{"compound": "Sc₃Cd₂AgSn₃", "space_group": "Amm2", "method": "DFT (PBEsol)", "energy of mixing from ScAgSn and ScCdSn in the P-62m structure [meV/atom]": 3.760}